r2SCAN+SOC predicts that holes in Hf3SiO8 (I-42m) has a peak relaxation-time-normalized power factor at room temperature of 24 ×10¹⁰ W/(m K² s), a peak relaxation-time-normalized power factor at 600 K of 43 ×10¹⁰ W/(m K² s) and a peak relaxation-time-normalized power factor at 900 K of 46 ×10¹⁰ W/(m K² s).
r2SCAN+SOC predicts that holes in HgCd7Te8 (F-43m) (remark: The undoped crystal's own electrons and holes change the coefficient by 10 μV/K or more up to 10¹⁸ per cm³ at 900 K, and the second set's often at heavier doping and lower temperature too. Those values hang on the gap, and on giving electrons and holes the same relaxation time. r2SCAN usually makes a gap too narrow. HSE06 gives these bands a gap of 1.00 eV) has a thermoelectric power (TEP) at room temperature with doping of 1e+18 per cubic centimetre of 463 μV/K, a thermoelectric power (TEP) at room temperature with doping of 1e+19 per cubic centimetre of 268 μV/K, a thermoelectric power (TEP) at room temperature with doping of 1e+20 per cubic centimetre of 104 μV/K and a thermoelectric power (TEP) at room temperature with doping of 1e+21 per cubic centimetre of 28 μV/K.
r2SCAN+rVV10 predicts that BaAu2SiSe4 (No. 23) (temp. 600 K) has a median heat-carrier speed in the most thermally conductive direction of 1.0 km s⁻¹ and a median lifetime of heat-carrying phonons along the direction of highest thermal conductivity of 3.7 ps.
r²SCAN predicts that thallium silver uranium sulfide (Tl2Ag2US4) (No. 12) (temp. 300 K) has a κL ∥ a (within one 100 nm grain) of 0.30 W/m·K, a lattice thermal conductivity along the b axis within a single 100 nm grain of 0.54 W/m·K and a lattice thermal conductivity along the c axis within a single 100 nm grain of 0.38 W/m·K.